Simulation summary

When orthorhombic Ti3GeO8 (No. 21) is calculated with r2SCAN, the single-particle level of the hole polaron measured from the VBM is 1.57 eV and the hole self-trapping energy is 0.54 eV.
We ran r2SCAN+rVV10, averaged at 300 K on tetragonal Cd3SiO5 (No. 129) and found that its direction-averaged hole mass is 1.63 mₑ.
We ran r2SCAN+rVV10 on BaMnPF (P4/nmm) and found that its E_f is -2.27 eV per atom.
We ran HSE06 on schiavinatoite (NbBO4) and found that its calculated E_gap is 4.24 eV.
We ran HSE06 on monoclinic Ca3HfV12O32 (No. 12) (remark: the magnetic order is undecided) and found that its maximum atomic magnetic moment μ_max is 1.46 μ_B, its μ_0M_s is 0.11 T and its energy by which FM order is favored over the best competing order is 0.0 meV per magnetic atom.
We ran r2SCAN on orthorhombic CuRuO4 (No. 65) and found that its modulus of rigidity (G) is 88 GPa and its Young's modulus of elasticity is 230 GPa.
We ran r2SCAN on tetragonal CaIr2GaSi (No. 129) and found that its modulus of rigidity (G) is 59 GPa and its Young's modulus of elasticity is 156 GPa.
We ran an optimally tuned hybrid (PBE-based) on orthorhombic ZrSnO4 (No. 65) and found that its tuned short-range Hartree–Fock exchange fraction is 25.3 % and its mean-square spread of the Wannier orbital chosen for optimal tuning is 0.95 Å².
When the (0001) surface of MgSb2Te4 (R-3m) is calculated with r2SCAN+rVV10, the ionization potential (IP) is 4.99 eV.
When KPb15Se16 (Im-3m) is calculated with r2SCAN+rVV10, the E_f is -0.69 eV per atom.
We ran r2SCAN on monoclinic CuMg17Zn9O27 (No. 8) and found that its volume is 9.4 Å^3/atom.
We ran r2SCAN on a neutral Ti vacancy in Ti4Co4Ge7 (I4/mmm) and found that its change in net magnetic moment per vacancy is 0.84 μ_B.
We ran PBEsol on a (001) slab of monoclinic Nb2Se (No. 12) and found that its workfunction is 3.64 eV.
We ran r2SCAN+rVV10 on tetragonal Cu3AsTe4 (No. 121) and found that its magnetization M is 0.00 μB/atom.
When ScNiP (Pnma) is calculated with PBEsol, the magnetization M is 0.00 μB/atom.
When zinc-blende BeSe (F-43m) is calculated with r2SCAN, the density ρ is 4.23 g/cm^3, the formation energy ΔEcp relative to the most competing phases is -939 meV atom⁻¹ and the cohesive energy (E_coh) is 4.11 eV per atom. As measured, it has a density of 4.315 g/cm³ (sphalerite) and a cohesive energy of 725 kJ/mol (heats of formation).
We ran r2SCAN on the (110) surface of ScNb2O6 (P42/mnm) and found that its workfunction is 4.45 eV.
When ZnSnBi2 (I-42d) is calculated with r2SCAN, the volume is 34.7 Å^3/atom.
When Ca2RuO4 (Pbca) is calculated with r2SCAN, the E_f is -2.38 eV per atom.
When trigonal Hf36F (No. 164) (non-spin-polarized) is calculated with r2SCAN, the E_f is -0.10 eV per atom.
We ran HSE06 on orthorhombic BiMg2VO6 (No. 63) and found that its volume is 13.3 Å^3/atom.
We ran r2SCAN+rVV10 on orthorhombic BaAg2SnS4 (No. 23) and found that its bulk modulus K is 43 GPa.
When cubic ThCuIn (No. 216) is calculated with PBEsol, the modulus of rigidity (G) is 43 GPa and the Young's modulus of elasticity is 111 GPa.
When triclinic Zr7Nb(P2O7)8 (No. 2) is calculated with PBE0, the volume is 15.0 Å^3/atom.